{"compound": "hexagonal lanthanum oxide", "system": "(Oᵢ + Al_{La}) complex", "method": "HSE06", "remark": "the host may rearrange around Al_La–O_i(+2)", "(+1/+2) level relative to the valence band maximum [eV]": 1.08, "(+1/+2) level's depth below the conduction band minimum [eV]": 4.22}
{"compound": "ZrNbO₄ (100) surface", "space_group": "#12", "system": "top layer O, then Nb, O and O", "method": "r2SCAN", "outward relaxation of surface O atoms relative to the slab center [angstrom]": -0.17}